DFT results

anatase HfO2 (I4_1/amd) / GGA-PBEsol / static relative permittivity: 12.8 [measured: HfO2 (phase not stated): static permittivity = 25 (bulk value)]